PW91 run on NaLiGa2Te4 in P-421m finished: theoretical VBM–CBM gap = 0.00 eV
PET-OMat-S (machine-learned potential) run on ScAlPAs in Cc finished: bulk modulus = 64 GPa
PBEsol run on ZnMgGe₂O₆ in R3, +3% biaxial strain in the (0001) plane finished: strain energy per atom = 22.17 meV/atom, mean in-plane stress (negative in compression) = 12.02 GPa
PBEsol run on Al₄P₃As in Amm2 finished: volume = 21.1 Å^3/atom